Simulation summary

Calculations on gaseous FeI(CO)2 (name: dicarbonyliodoiron) with ωB97M-V//ωB97X-D3(BJ) yield a Fe(3d) character of the hole left by vertical ionisation of 63 %, a C(2p) character of the hole left by vertical ionisation of 15 %, an O(2p) character of the hole left by vertical ionisation of 10 %, an I(5p) character of the hole left by vertical ionisation of 7 % and an RMS radius of the vertically ionized orbital of 1.6 angstrom.
Calculations on the surface reaction Ru(CO)3_ads → Ru(CO)2_ads + CO_ads over Ru(10-11) with RPBE//rev-vdW-DF2 (remark: a ligand is bound by another atom than usual; the barrier may be too low, as DFT didn't follow the whole path; an earlier saddle may be higher; the top lies below the separated reactants or products) yield an activation barrier relative to the adsorbed reactant of -0.14 eV.
Calculations on interfacial C at coincident Ru(0001)/TaN(0001) (WC type, Ta-terminated) (one impurity atom per 1.01 nm², near-coincidence match of 16:13 surface cells, in-plane rotation 13.9°, misfit accommodated by straining TaN 2.2% and 2.2%) with PBEsol (remark: the same calculation in r2SCAN missed its lab check; an idealized interface, with no sites tried inside the TaN; the conductor would break within itself first) yield a Rice-Wang ΔW_sep per solute, solute retained on the cleaved TaN surface (< 0 embrittling) of 0.39 eV.
Calculations on slip by 1/3[-1-123] on (11-22) in InAs (P63mc) (between atomic planes 1.38 Å apart) with r2SCAN (remark: not checked against measurements) yield an unstable SFE with both in-plane and out-of-plane relaxation of 1298 mJ/m² and a fractional slip displacement at the energy maximum, with lateral as well as normal relaxation of 0.75.
With HSE06 ΔSCF on r2SCAN+rVV10 geometries, we obtain for an N atom (in C5H15N2Si; bonded to 2 C and Si; accepting an H bond from O) of the adsorbed product of the step O-H* + SiMe2(NMe2)2 → O-SiMe(NMe2)2* + CH4 on a-SiO2 with OH coverage of 4.1 nm⁻² (θ = 0.69 nm⁻²) (remark: not checked against measurements; one small patch, and a learned potential made the glass; the surface is metastable, as it has a lower form; the product may have lower forms) a N 1s core-electron binding energy shift (ΔCEBE) from N with 2 C and one Si as bonded neighbors in an isolated Me2Si(NMe2)2 molecule of 0.78 eV.
With rev-vdW-DF2, we obtain for the band of the umbrella of CH3 bonded to N (4 modes per cell) at the reacting site after the step Hf(NEtMe)4 → Hf(NEtMe)3* + NEtMe* on clean Si(100)-p(2×2) with buckled dimers (lateral cell size 1.2 nm²) (remark: not checked against measurements; the product may have lower forms) an absolute IR intensity A per cell (E-field perpendicular to the surface) of 0.8 km/mol.
With r2SCAN+rVV10//rev-vdW-DF2, we obtain for the TiSi2(131) surface step SiHF2(ad) → SiF2(ad) + H(ad) (Strukturbericht C54, Si/Ti-terminated, cell edges a < b < c) (remark: not checked against measurements) a reaction energy for separately adsorbed reactants and products of 0.18 eV.
With PBEsol, we obtain for wz-GaN:Mg,Si with 16.7% Mg and 16.7% Si as percentages of all cation sites (film orientation (0001), -2% biaxial strain, single quasi-random Ga32Mg8Si8N48 supercell, mono-domain) (remark: the same calculation in r2SCAN+rVV10 missed its lab check) an effective d33 of a film clamped by its substrate, along the film normal of 1.65 pm/V.
Calculations on an isolated pair of neutral F and Cr atoms (lowest electronic state found, spin-unrestricted) with scalar-relativistic Hartree-Fock (remark: unlike r2SCAN's) yield a number of spin-up minus spin-down electrons with the atoms 0.2 Å apart of 3, a number of spin-up minus spin-down electrons with the atoms 0.35 Å apart of 3, a number of spin-up minus spin-down electrons with the atoms 0.4 Å apart of 3, a number of spin-up minus spin-down electrons with the atoms 0.45 Å apart of 3, a number of spin-up minus spin-down electrons with the atoms 0.7 Å apart of 3 and a number of spin-up minus spin-down electrons with the atoms 0.8 Å apart of 3.
With binary-encounter-Bethe (BEB) theory on Hartree-Fock orbitals with an ωB97M-V threshold, we obtain for gaseous P(NMe2)3 (name: tris(dimethylamino)phosphine) (remark: not checked against measurements) a 50 eV total electron ionisation (EI) cross-section of 24.7 Å², a 70 eV total electron ionisation (EI) cross-section of 26.3 Å², a 100 eV total electron ionisation (EI) cross-section of 25.7 Å², a 200 eV total electron ionisation (EI) cross-section of 20.4 Å², a 500 eV total electron ionisation (EI) cross-section of 12.0 Å² and a 1000 eV total electron ionisation (EI) cross-section of 7.24 Å².
With r2SCAN ΔSCF on r2SCAN+rVV10 geometries, we obtain for a C atom (bonded to H and 2 O) of intact adsorbed HCOOH on pristine TiN (100) facet (θ = 0.86 nm⁻²) (remark: not checked against measurements; at best metastable, as a reacted form is lower) a ΔBE(C 1s) vs. C bonded to H and 2 O in HCOOH(g) (adsorbate-free surface work function added) of -5.48 eV, an initial-state part of the C 1s shift (relative to C bonded to H and 2 O in gaseous HCOOH, after adding the adsorbate-free surface's work function) of -0.09 eV and a final-state (screening) part of the C 1s shift (relative to C bonded to H and 2 O in gaseous HCOOH, after adding the adsorbate-free surface's work function) of -5.39 eV.
With ωB97X-D3(BJ), we obtain for the transition state of the gas-phase ligand exchange WH2Cp2 + AlCl3 → WHCp2Cl + AlHCl2 (reaction path with 2S+1 = 1) a d(Al–H) of the forming bond of 1.59 angstrom and an Al–H Mayer bond order (forming bond) of 0.68.